Calculations on a (10-11)-oriented Pd$_2$Te$_3$ surface (R-3c) (film 11.5 angstroms in thickness) with PBEsol yield a calculated band gap of 0.00 eV.
With LDA, we obtain for an isolated sheet of NbWS$_2$Te$_2$ (Cm) (2 monolayers) a density of states within about 0.2 eV of the Fermi level of 0.620 states/eV per atom.
With PBEsol, we obtain for an As$_{\mathrm{Au}}$ center in NiAuTe$_4$ (P2/m) (substitution level 1/4) a substitution energy of 0.25 eV.
Calculations on a (110)-oriented LaInOSe$_2$ surface (Aem2) (film 5.3 angstroms in thickness) with HISS yield a calculated band gap of 3.23 eV.
With PBEsol, we obtain for a P$_{\mathrm{Mg}}$ center in calcium titanate-type MgAl$_2$O$_4$ (25% P-doped) a net spin moment of the cell of 1 μB and a largest spin moment on one atom of 0.259 μB.
With HISS, we obtain for a Ge$_{\mathrm{Ta}}$ center in Ta$_2$Co (I4/mcm) (substitution level 1/16) a density of states within about 0.4 eV of the Fermi level of 0.568 states/eV per atom.
With PBEsol+D3(BJ), we obtain for the (001) surface of InTeS (P21/c) (13.2 Å film) an ionization potential of 5.34 eV.
Calculations on a (11-20)-oriented YPt$_2$Al surface (P6$_3$/mmc) (film 10.8 angstroms in thickness) with PBEsol yield a work function of 4.01 eV.
Calculations on an isolated sheet of 12H polytype of CdI$_2$ (P-3m1) (1L) with LDA yield an energy of formation of -0.95 eV per atom.
Calculations on a neutral V$_{\mathrm{Cu}}$ center (site 1 of 2) in AuCu$_3$ (I4/mmm) (Cu-rich limit, 32-atom supercell) with BEEF-vdW (remark: doubtful: it includes the strain energy of another functional's geometry) yield a defect formation energy of 0.53 eV.
Calculations on Sr$_5$CaAs$_4$P$_2$ (Amm2) with MACE-MPA-0 (machine-learned potential) yield a volume of 29.3 Å³ per atom.
Calculations on a neutral As vacancy (site 2 of 4) in Ga7P3As4 (R3m) (42-atom cell) with HLE16 (remark: doubtful) yield a net spin moment of the cell of 1.001 μB.
Calculations on Ti$_2$Sb$_2$TeSe (Imm2) with HSE06 yield a density of states within about 0.4 eV of the Fermi level of 0.179 states/eV per atom.
Calculations on Cl substituting for O in Sr4IrO6 (R-3c) (4.17% Cl) with HSE06 yield a calculated widest gap near the Fermi level of 1.918 eV, a calculated gap between filled and empty levels of 1.399 eV, a net spin moment of the cell of 3 μB and a largest spin moment on one atom of 0.581 μB.
Calculations on an As$_{\mathrm{S}}$ center in Y$_2$S$_2$Se (Immm) (substitution level 1/14) with r2SCAN yield a net spin moment of the cell of 1 μB and a largest spin moment on one atom of 0.504 μB.
With optB88-vdW, we obtain for La$_7$Pt$_{28}$Al$_{19}$Sn$_2$ (P-1) (intermediate pair) (remark: doubtful: it includes the strain energy of another functional's geometry) an interaction energy of the pair (negative for attraction) of -0.080 eV.
Calculations on a neutral O$_{\mathrm{i}}$ center in Ti$_5$Ta$_2$Pd (Fmm2) (periodic cell with 32 atoms) with HSE06 yield a density of states within about 0.4 eV of the Fermi level of 0.809 states/eV per atom.
Calculations on LiAgCu$_{16}$ (C2/m) with HSE06 yield an energy of formation of 0.01 eV per atom.
With r2SCAN, we obtain for the (111) surface of Mg2C (Fm-3m) (12.5 Å film) an electron affinity of 2.00 eV.
Calculations on ordered MgSe$_{0.5}$S$_{2.5}$ (C2/c) with PBEsol yield a volume of 20.0 Å³ per atom.
Calculations on BaIn$_4$Sb$_2$ (C2/m) with r2SCAN yield a density of states within about 0.2 eV of the Fermi level of 0.267 states/eV per atom.
With r2SCAN+D3(BJ), we obtain for an isolated sheet of Zr$_3$VSe$_8$ (R-3m) (2 monolayers) a work function of 5.93 eV.
Calculations on Fe$_4$RhPt (F-43m) with LDA yield a density of states within about 0.4 eV of the Fermi level of 1.139 states/eV per atom, a spin polarisation near the Fermi level of 20.80 % and a largest spin moment on one atom of 2.311 μB.
With r2SCAN, we obtain for a Te$_{\mathrm{P}}$ center in Sr$_4$PSe$_2$ (Cmcm) (substitution level 1/6) a lattice constant a of 4.377 Å, a lattice constant b of 14.39 Å, a lattice constant c of 14.76 Å, a mean distance from the doped site to its 6 nearest neighbours of 3.361 Å and a change in volume per atom of 1.366 %.
With MS-PBEl, we obtain for Zr$_3$TiVGe$_3$ (P-31m) a density of states within about 0.4 eV of the Fermi level of 0.547 states/eV per atom.
Calculations on the (100) surface of MgLaSn (P4/nmm) (9.2 Å film) with optB88-vdW yield a surface energy of 1.08 J/m².
Calculations on Rh$_3$NiGa$_2$ (P-3m1) with MACE-MPA-0 (machine-learned potential) yield an elastic constant C44 of 55.06 GPa, a Poisson's ratio (Hill average) of 0.369, a longitudinal speed of sound in a polycrystal of 5.152 km/s, a transverse speed of sound in a polycrystal of 2.349 km/s and an elastic Debye temperature of 330.9 K.
With r2SCAN+rVV10, we obtain for Ti$_3$Cu$_2$In$_3$ (P-62m) a calculated band gap of 0.00 eV.
With PBEsol, we obtain for a Hg$_{\mathrm{Ga}}$ center (next to 2 Al and 3 Ga) in LaGa$_6$Al (P4/mmm) (substitution level 1/24) a density of states within about 0.4 eV of the Fermi level of 0.356 states/eV per atom.
Calculations on BaZn$_2$Al (R-3m) with PBEsol yield a bulk modulus of 45 GPa.
Calculations on a neutral Cu$_{\mathrm{i}}$ center in InCr$_4$CoSe$_8$ (F-43m) (pure-element reservoirs, 28-atom supercell) with HSE06 (remark: doubtful: it includes the strain energy of another functional's geometry) yield a defect formation energy of 1.54 eV.
With N12, we obtain for a neutral Ca$_{\mathrm{Ag}}$ center in Ca$_4$Pt$_3$Ag (R-3m) (periodic cell with 32 atoms) a density of states within about 0.4 eV of the Fermi level of 0.363 states/eV per atom.